1. CsRbC2N2 in Pc, 2 + 2 superlattice: HSE06 density 3.058 g/cm³, mean distance to the nearest neighbour 1.830 Å, lattice constant a 4.196 Å, lattice constant b 11.51 Å, lattice constant c 6.097 Å, β of the conventional cell 94.25 °